Simulation summary

[DFT-r2SCAN] monoclinic AlCuLaNi₃ (P2/m): mean Bader charge (La) = 1.41 e, mean Bader charge (Ni) = -0.78 e, mean Bader charge (Cu) = -0.56 e, mean Bader charge (Al) = 1.48 e
[DFT-r2SCAN] K3Be2PaO6 (P-3m1): mean Bader charge (K) = 0.84 e, mean Bader charge (Be) = 1.74 e, mean Bader charge (Pa) = 2.96 e, mean Bader charge (O) = -1.49 e